First-principles data

According to r2SCAN ΔSCF on r2SCAN+rVV10 geometries, a C atom (bonded to 3 H and C; 2.3 Å above the adsorbate-free surface's top heavy atom) of intact adsorbed AlEt3 on pristine (-111) facet of m-HfO$_{2}$ (coverage 0.76 per nm²) (remark: its lab check passed, but had no case like this) has a core-level C 1s binding energy (from the vacuum level of the adsorbate-free surface, calibrated to one measured line) of 289.31 eV.
According to r2SCAN ΔSCF on r2SCAN+rVV10 geometries, a C atom (in CH4InO; bonded to 3 H and In) of the adsorbed product of the step O-InMe2* + H2O → O-InMe(OH)* + CH4 (earlier: InMe3 binds at O-H and loses Me as CH4) on α-cristobalite SiO$_{2}$(101) with 4.9 Q³ silanols/nm² (coverage 0.61 per nm²) (remark: its lab check passed, but had no case like this; the product may have lower forms) has a core-level C 1s binding energy (from the vacuum level of the adsorbate-free surface, calibrated to one measured line) of 290.17 eV.
According to PBEsol ΔSCF on r2SCAN+rVV10 geometries, a C atom (bonded to 3 H and C; one of 2 alike) of intact adsorbed GaEt3 on bare alpha-Al$_{2}$O$_{3}$ (0001) (coverage 0.73 per nm²) (remark: its lab check passed, but had no case like this; at best metastable, as a reacted form is lower) has a core-level C 1s binding energy (from the vacuum level of the adsorbate-free surface, calibrated to one measured line) of 289.75 eV.
According to r2SCAN ΔSCF on r2SCAN+rVV10 geometries, a C atom (in C6H12; bonded to H and 2 C, and to Ru of the surface; C-C 1.49 to 1.53 Å, C-surface Ru 2.17 Å) of reacted 3-hexyne (turned into C6H11 (with H from the slab, on H and Ru)) on Ru(0001) with 1 ML of H in fcc sites (coverage 0.99 per nm²) (remark: its lab check passed, but had no case like this; other products may be lower) has a core-level C 1s binding energy (from the Fermi level, calibrated to one measured line) of 283.12 eV.
At the RPBE ΔSCF on r2SCAN+rVV10 geometries level, a C atom (bonded to 3 H and C; one of 2 alike) of intact adsorbed acetylacetone (enol) on Ir(111)-(2×2) with 0.25 ML of O in fcc sites (coverage 0.98 per nm²) (remark: its lab check passed, but had no case like this; a bond of the surface opens) shows a core-level C 1s binding energy (from the Fermi level, calibrated to one measured line) of 284.25 eV.
At the RPBE ΔSCF on r2SCAN+rVV10 geometries level, a C atom (bonded to 3 H and C; one of 2 alike) of intact adsorbed 3-hexyne on half-monolayer (2×1) phase of O in triply coordinated sites on Mo(110) (coverage 0.89 per nm²) (remark: its lab check passed, but had no case like this; a bond of the surface opens) shows a core-level C 1s binding energy (from the Fermi level, calibrated to one measured line) of 284.45 eV.
At the RPBE ΔSCF on r2SCAN+rVV10 geometries level, a C atom (bonded to 3 H and C; the higher in binding energy of 2 such; one of 2 alike) of gaseous bis(1-dimethylamino-2-methyl-2-propoxo)germanium (Ge(dmamp)2) (isolated molecule) shows a core-level C 1s binding energy (from the vacuum level, calibrated to one measured line) of 289.85 eV and a core-level C 1s binding-energy shift (relative to C bonded to 4 H in gaseous CH4) of -0.99 eV.